Computed values

SevenNet-l3i5 (machine-learned potential) run on BaOsF6 (space group R-3, No. 148) finished: formation energy = -2.6 eV per atom
r2SCANh run on C12H4Br4Se2S4 (space group P-1, No. 2) finished: computed smallest direct gap = 0.418 eV